crystal & symmetry & system & method & remark & A_iso(¹³⁹La) [MHz] & anisotropic ¹³⁹La hyperfine coupling constant b (A∥ = a + 2b) [MHz] \\
\hline
hexagonal La2O3 & P-3m1 & oxygen-site vacancy, charge -1, spin 1/2, on the O site with 6 La at a mean 2.73 Å, about C3v symmetry, nucleus: La with 6 O at 2.34 to 2.73 Å, 6.13 Å from the atom with the most spin, mean of 3 alike & r²SCAN on HSE06 geometries & hardly checked against measurements for such a metal; this charge is never the stable one; the defect's images may have set the spin's place; the orbital term is left out, and may be large; the isotropic part lacks core polarization & -7.67 & -0.72 \\